Computed values

Formula, Space group, Case, Functional, Remark, Result, expt.
LaCoBC, P4/nmm, "(001) surface, 7.7 Å film", r²SCAN, -, average DOS within approximately ±0.2 eV of the Fermi level 0.742 states/eV per atom; largest on-site spin moment 0.839 μB, -
tetragonal CoRhTi4, P4/mmm, -, r²SCAN+rVV10, -, average DOS within approximately ±0.2 eV of the Fermi level 0.628 states/eV per atom; near-EF spin polarization 9.55 %; largest on-site spin moment 1.222 μB, -
monoclinic IrTi4Zr(0 1 0), C2/m, 9.0 Å thick film, HSE12, -, average DOS within approximately ±0.2 eV of the Fermi level 0.497 states/eV per atom, -
tetragonal NNiSiY, P4/nmm, -, r²SCAN, -, average DOS within approximately ±0.2 eV of the Fermi level 0.362 states/eV per atom, -
Mg2La3In4, C2/m, "(010) surface, 5.0 Å film", r²SCAN+D3(BJ), -, average DOS within approximately ±0.2 eV of the Fermi level 0.961 states/eV per atom, -
AsPd2Te, -, "(11-20) slab, ca. 8 Å thick, outermost tellurium exchanged for sulfur", TM, doubtful, average DOS within approximately ±0.2 eV of the Fermi level 0.451 states/eV per atom, -
tetrataenite (FeNi), -, -, mBEEF, -, average DOS within approximately ±0.2 eV of the Fermi level 0.590 states/eV per atom; ⟨vF⟩ 5.173 10⁵ m/s; near-EF spin polarization -50.87 %; largest on-site spin moment 2.832 μB, "Fe0.5Ni0.5 (alloy, Fm-3m): ordered moment 2.54 μB (single crystal, for Fe, 300 K, disordered, neutron scattering)"
IrMn2, -, "(010) slab, ca. 7 Å thick, outermost iridium exchanged for platinum", HSE06, -, average DOS within approximately ±0.2 eV of the Fermi level 0.444 states/eV per atom; near-EF spin polarization -18.01 %; largest on-site spin moment 4.301 μB, -
tetragonal IrSi2Ti2, P4/mbm, -, HISS, -, average DOS within approximately ±0.2 eV of the Fermi level 0.311 states/eV per atom, -
rhombohedral CoNi4Pt2, R3m, -, BEEF-vdW, -, average DOS within approximately ±0.2 eV of the Fermi level 1.408 states/eV per atom; near-EF spin polarization -74.15 %; largest on-site spin moment 1.834 μB, -
CrP, -, "(100) slab, ca. 9 Å thick, outermost chromium exchanged for manganese", PBEsol, -, average DOS within approximately ±0.2 eV of the Fermi level 0.582 states/eV per atom; near-EF spin polarization -7.03 %; largest on-site spin moment 2.933 μB, -
B2 PtSc(1 1 0), -, 6.9 Å thick film, rev-vdW-DF2, -, average DOS within approximately ±0.2 eV of the Fermi level 0.676 states/eV per atom, -
tetragonal Nb2Sn(0 0 1), I4/mmm, 9.1 Å thick film, HSE06, -, average DOS within approximately ±0.2 eV of the Fermi level 0.698 states/eV per atom, -
YSc2Cu, -, "(110) film, about 8 Å thick (on the ordered crystal's own axes), with Li for the outermost Sc", optB88-vdW, -, average DOS within approximately ±0.2 eV of the Fermi level 1.127 states/eV per atom, -
tetragonal Cu3Pt4W(1 0 0), I4/mmm, 5.8 Å thick film, PBEsol, -, average DOS within approximately ±0.2 eV of the Fermi level 0.813 states/eV per atom, -
tetragonal Cr2Ga4Sc(1 0 1), I4/mmm, 7.8 Å thick film, r²SCAN, doubtful, average DOS within approximately ±0.2 eV of the Fermi level 0.493 states/eV per atom; near-EF spin polarization 28.32 %, -
La3NiSi3, Imm2, "(010) surface, 10.8 Å film", PBEsol, -, average DOS within approximately ±0.2 eV of the Fermi level 0.972 states/eV per atom, -
rhombohedral CN3Ti3V, R3m, -, HSEsol, -, average DOS within approximately ±0.2 eV of the Fermi level 0.315 states/eV per atom, -
marcasite-type NiSe2(1 0 0), -, 7.3 Å thick film, r²SCAN+rVV10, -, average DOS within approximately ±0.2 eV of the Fermi level 0.798 states/eV per atom, -
NbNi, P4/mmm, "(101) surface, 13.2 Å film", r²SCAN, -, average DOS within approximately ±0.2 eV of the Fermi level 1.056 states/eV per atom, -
tetragonal GaInLaY(1 1 0), P4mm, 13.0 Å thick film, optPBE-vdW, -, average DOS within approximately ±0.2 eV of the Fermi level 0.809 states/eV per atom, -
orthorhombic GePt, -, -, HSE06, -, average DOS within approximately ±0.2 eV of the Fermi level 0.213 states/eV per atom, -
LaAu2GaSi, P4/nmm, -, WC, -, average DOS within approximately ±0.2 eV of the Fermi level 0.367 states/eV per atom, -
tetragonal FeMnS2, P-4m2, "freestanding sheet, 1-layer", rVV10, "doubtful: the average over energy may be far from the value at the Fermi level itself, and can even change the other way", average DOS within approximately ±0.2 eV of the Fermi level 0.644 states/eV per atom, -
Ag5Ba3, -, "(110) slab, ca. 9 Å thick, outermost barium exchanged for strontium", r²SCAN, -, average DOS within approximately ±0.2 eV of the Fermi level 0.503 states/eV per atom, -
Co2Ni, -, "(001) film, about 10 Å thick ({100} on the underlying cubic axes), with Ru for the outermost Co", PBEsol, doubtful, average DOS within approximately ±0.2 eV of the Fermi level 1.329 states/eV per atom; near-EF spin polarization -25.36 %, -
tetragonal CHf2N, I4_1/amd, -, HSE06, -, average DOS within approximately ±0.2 eV of the Fermi level 0.175 states/eV per atom, -
rhombohedral S3Zr2, R-3, -, HISS, -, average DOS within approximately ±0.2 eV of the Fermi level 0.286 states/eV per atom, -
hexagonal Mg3Rh2RuSn3(10-10), P-62m, 19.5 Å thick film, r²SCAN+D3(BJ)-ATM, -, average DOS within approximately ±0.2 eV of the Fermi level 0.475 states/eV per atom, -
tetragonal Ag5Ti2(1 1 0), I4/mmm, 10.2 Å thick film, r²SCAN+rVV10, -, average DOS within approximately ±0.2 eV of the Fermi level 0.667 states/eV per atom, -
monoclinic AgAu6Ba2Zn(0 1 0), C2/m, 10.3 Å thick film, PBEsol, -, average DOS within approximately ±0.2 eV of the Fermi level 0.399 states/eV per atom, -
YZr4Ru5, P4/mmm, -, r²SCAN+rVV10, -, average DOS within approximately ±0.2 eV of the Fermi level 0.262 states/eV per atom, -